PBEsol predicts that BaCaMg4Bi4 (Cmmm) (remark: doubtful: the cell and its end members may not have kept one structure) has an alloy formation enthalpy from the I4/mmm parent compounds BaMg₂Bi₂ and CaMg₂Bi₂ of 3.763 meV per atom.